AMSET without the carriers' screening of phonons (r2SCAN's bands fitted to HSE06's, with spin-orbit coupling) run on pyrite-type CdS2 finished: fraction of electron scattering due to polar phonons in the pure crystal at 900 K = 94 %, thermoelectric power factor (PF) anisotropy ratio, best/worst axis, with electron doping optimised for the best axis (AMSET, T = 900 K) = 1.0, (S²σ)_max along the best-performing axis (n-type, T = 900 K, AMSET) = 16.1 μW/(cm K²), electrical conductivity σ calculated with AMSET for 10¹⁹ cm⁻³ electron doping at 900 K = 7 S/cm, AMSET-calculated mobility at 900 K for an electron concentration of 10¹⁹ cm⁻³ = 4 cm² V⁻¹ s⁻¹
BSE on r2SCAN run on K2Pb2Ge2O7 (P-3, #147) finished: O K-edge linear dichroism = 1.80 Mb, E_CBM − E_peak for the first O K-edge XANES peak (BSE) = 0.3 eV